First-principles data

| compound | symmetry | system | theory | remark | strain normal to the (001) plane [%] |
|---|---|---|---|---|---|
| tetragonal LuSi2NbO8 | I-4m2 | +3% biaxial strain parallel to (001) | DFT (PBEsol) | - | -1.535 |
| chalcopyrite magnesium silicon nitride | - | +0.75% biaxial strain parallel to (001) | DFT (PBE) | - | -1.144 |
| Mo2N | I41/amd | +1.2% biaxial strain in the (001) plane | DFT (PBEsol) | - | -1.255 |
| β-Ni4Mo | - | +1% biaxial strain parallel to (001) | DFT (PBE) | - | -1.246 |
| tetragonal AlNaTe2 | I4/mcm | -1% biaxial strain parallel to (001) | DFT (PBEsol) | - | 0.292 |
| PbBi | C2/m | +0.8% biaxial strain in the (001) plane | DFT (PBE) | - | -1.446 |
| La2CrO6 | I-42m | -1.5% biaxial strain in the (001) plane | DFT (PBE) | - | 1.604 |
| TiNiCuAl | P4mm | -1.2% biaxial strain in the (001) plane | DFT (PBE) | - | 1.702 |
| PtAgCuAl | Pmmm | -1% biaxial strain in the (001) plane | DFT (PBEsol) | doubtful | 1.220 |
| tetragonal ZrHfGe2O8 | I-4 | -2.25% biaxial strain parallel to (001) | DFT (PBE) | - | 2.076 |
| LaNbO4 | I41/a | -1% biaxial strain in the (001) plane | DFT (PBE) | - | 0.930 |
| tetragonal ZrCo2Si2 | I4/mmm | -2% biaxial strain parallel to (001) | DFT (PBEsol) | - | 1.498 |
| tetragonal Sn3CaSe2S2 | P4/mmm | -2% biaxial strain parallel to (001) | DFT (PBEsol) | - | 0.484 |
| Sr2HfTiO6 | P4mm | +1.5% biaxial strain in the (001) plane | DFT (PBEsol) | - | -1.036 |
| Mg4STe3 | P-4m2 | -0.75% biaxial strain in the (001) plane | DFT (PBE) | - | 1.095 |
| tetragonal GaPSe4 | I-4 | -1.2% biaxial strain parallel to (001) | DFT (PBE) | - | 1.163 |
| tetragonal perovskite barium titanate | - | -2% biaxial strain parallel to (001) | DFT (PBEsol) | - | 3.064 |
| orthorhombic gold dioxide (AuO2) | Cmcm | -1.5% biaxial strain parallel to (001) | PBE+D3(BJ) | doubtful | 1.116 |
| tetragonal SbTe4 | P4/mcc | -0.75% biaxial strain parallel to (001) | DFT (PBE) | - | 0.430 |
| CuAu-ordered Ga2PAs | - | -0.5% biaxial strain parallel to (001) | DFT (PBE) | - | 0.419 |
| tetragonal Al4Ba | I4/mmm | +3% biaxial strain parallel to (001) | DFT (LDA) | - | -2.337 |
| tetragonal NbTiSr2O6 | P4/mmm | -1.5% biaxial strain parallel to (001) | DFT (r2SCAN) | - | 0.842 |
| ScBa2NbO6 | P4/mmm | -1.6% biaxial strain in the (001) plane | DFT (r2SCAN) | - | 1.052 |
| tetragonal Al2Ni | I4/mmm | +0.5% biaxial strain parallel to (001) | DFT (PBEsol) | - | -0.528 |
| HfTiO4 | P4/nbm | -2.4% biaxial strain in the (001) plane | DFT (PBEsol) | - | 1.375 |
| tetragonal Ni2Pt2Co2RuMn | P4/mmm | -1.2% biaxial strain parallel to (001) | DFT (PBE) | - | 1.479 |
| K2NiF4-type ZrBa2S4 | - | -1% biaxial strain parallel to (001) | DFT (PBEsol) | - | 0.543 |
| anatase titanium dioxide | I41/amd | +2% biaxial strain parallel to (001) | DFT (PBEsol) | - | -2.767 |
| tetragonal MnLiAs | P4/nmm | +1% biaxial strain parallel to (001) | DFT (PBEsol) | - | -0.670 |
| tetragonal Ga3AsSb2 | I-4m2 | -1.5% biaxial strain parallel to (001) | DFT (PBEsol) | - | 1.370 |
| LaPd2Si2 | I4/mmm | +0.75% biaxial strain in the (001) plane | DFT (PBE) | - | -0.754 |
| HfCoNiSi2 | I-4m2 | -2.4% biaxial strain in the (001) plane | DFT (r2SCAN) | - | 2.242 |